First-principles data

optB88-vdW gives Mo2Ru3 (R-3m) (-2% biaxial strain in the (10-10) plane) a DOS near EF (about ±0.2 eV) of 1.236 states/eV per atom and a mean in-plane normal stress in the tension-positive convention of -10.16 GPa.
DFT-PBE gives Ir4CdAlB4 (C2/m) a DOS near EF (about ±0.2 eV) of 0.239 states/eV per atom.
DFT (LDA) gives LaTi2BiO6 (R32) (+1.6% biaxial strain in the (0001) plane) a DOS near EF (about ±0.2 eV) of 0.372 states/eV per atom.
DFT-r2SCAN gives HfZrNbN3 (I4mm) (+3% biaxial strain in the (001) plane) a DOS near EF (about ±0.2 eV) of 0.373 states/eV per atom, a ΔE vs. the undeformed cell of 39.70 meV atom⁻¹ and a mean in-plane normal stress in the tension-positive convention of 17.45 GPa.
When unstrained YS (NaCl type, Fm-3m) is measured, the shear modulus is 48.88 GPa (polycrystal). DFT-PBEsol gives yttrium monosulfide (Fm-3m) (on the lattice of ScS) a DOS near EF (about ±0.2 eV) of 0.356 states/eV per atom, an average Fermi velocity of 10.68 10⁵ m/s, a Voigt–Reuss–Hill shear modulus of 75.66 GPa, a Young's modulus E in the Hill approximation of 202.5 GPa, a C11 of 534.7 GPa and a C12 of 46.22 GPa.
DFT-r2SCAN predicts that W3Ta2 (Fmmm) has a DOS near EF (about ±0.2 eV) of 0.581 states/eV per atom.
rVV10 predicts that thorium monocarbide (Fm-3m) (on the lattice of ThN) has a DOS near EF (about ±0.2 eV) of 0.576 states/eV per atom, an average Fermi velocity of 5.065 10⁵ m/s, a Voigt–Reuss–Hill shear modulus of 81.04 GPa, a Young's modulus E in the Hill approximation of 211.4 GPa, a C11 of 304.4 GPa and a C12 of 117.8 GPa.
DFT-PBEsol predicts that AgAuSn2 (P-3m1) has a DOS near EF (about ±0.2 eV) of 0.376 states/eV per atom and an average Fermi velocity of 10.21 10⁵ m/s.
RPBE gives Pt2Si3 (P6_3/mmc) (+1.6% biaxial strain in the (0001) plane) a DOS near EF (about ±0.2 eV) of 0.319 states/eV per atom, a ΔE vs. the undeformed cell of 7.756 meV atom⁻¹ and a mean in-plane normal stress in the tension-positive convention of 4.628 GPa.
revPBE gives CdFeO2 (P4/mmm) a DOS near EF (about ±0.2 eV) of 0.512 states/eV per atom, an average Fermi velocity of 3.525 10⁵ m/s, an electron spin polarization in an energy window around EF of -64.48 % and a largest local spin magnetic moment μ_spin of 2.669 Bohr magnetons.
DFT-PBEsol gives tellurium (Pm-3m) (at 2 GPa) a DOS near EF (about ±0.2 eV) of 0.529 states/eV per atom and an average Fermi velocity of 16.41 10⁵ m/s.
DFT-PBE gives Cu6InBi (Pmm2) (+1.2% biaxial strain in the (001) plane) a DOS near EF (about ±0.2 eV) of 0.299 states/eV per atom, a ΔE vs. the undeformed cell of 1.354 meV atom⁻¹ and a mean in-plane normal stress in the tension-positive convention of 1.272 GPa.
DFT-r2SCAN gives NiMo2 (P-3m1) a DOS near EF (about ±0.2 eV) of 1.068 states/eV per atom.
rSCAN predicts that Pt3Cd3Ge2 (Pmm2) (remark: doubtful) has a DOS near EF (about ±0.2 eV) of 0.279 states/eV per atom.
LAK predicts that WTiO4 (Cmmm) (+3% uniaxial strain along [001], other dimensions held) has a DOS near EF (about ±0.2 eV) of 0.656 states/eV per atom.
MS2 gives rock-salt lanthanum monotelluride (Fm-3m) a DOS near EF (about ±0.2 eV) of 0.670 states/eV per atom and an average Fermi velocity of 6.771 10⁵ m/s.
vdW-DF predicts that PdSn4 (Ccce) (remark: doubtful) has a DOS near EF (about ±0.2 eV) of 0.391 states/eV per atom.
DFT-PBE predicts that Fe2Co3Ga (P4/mmm) (+3% biaxial strain in the (100) plane) has a DOS near EF (about ±0.2 eV) of 0.489 states/eV per atom, an electron spin polarization in an energy window around EF of -26.25 % and a largest local spin magnetic moment μ_spin of 2.784 Bohr magnetons.
r2SCAN+rVV10 predicts that 1T-palladium ditelluride has a DOS near EF (about ±0.2 eV) of 0.450 states/eV per atom and an average Fermi velocity of 7.050 10⁵ m/s.
DFT-r2SCAN gives hexagonal close-packed lanthanum (+1.6% biaxial strain in the (0001) plane, other dimensions held) a DOS near EF (about ±0.2 eV) of 1.977 states/eV per atom, a ΔE vs. the undeformed cell of 3.635 meV atom⁻¹ and a mean in-plane normal stress in the tension-positive convention of 0.909 GPa.
DFT-PBEsol predicts that Be2RuPt (P4/mmm) has a DOS near EF (about ±0.2 eV) of 0.594 states/eV per atom, an average Fermi velocity of 4.950 10⁵ m/s, a Voigt–Reuss–Hill shear modulus of 114.6 GPa, a Young's modulus E in the Hill approximation of 296.3 GPa, a C11 of 389.9 GPa and a C12 of 180.2 GPa.
DFT-PBE predicts that L12 Fe3Pd has a DOS near EF (about ±0.2 eV) of 1.095 states/eV per atom, an electron spin polarization in an energy window around EF of -77.86 % and a largest local spin magnetic moment μ_spin of 2.754 Bohr magnetons.
PBE+D3(BJ) predicts that NbMoS3Se (P3m1) (at 2 GPa) has a DOS near EF (about ±0.2 eV) of 0.464 states/eV per atom.
DFT-PBE predicts that MnFeNi2 (C2/m) (+2% uniaxial strain along [100], other dimensions held) (remark: not the ground state) has a DOS near EF (about ±0.2 eV) of 1.471 states/eV per atom, an average Fermi velocity of 2.243 10⁵ m/s, an electron spin polarization in an energy window around EF of 1.37 %, a largest local spin magnetic moment μ_spin of 2.185 Bohr magnetons, a ΔE vs. the undeformed cell of 4.035 meV atom⁻¹ and a uniaxial stress σ (positive in tension) of 6.249 GPa.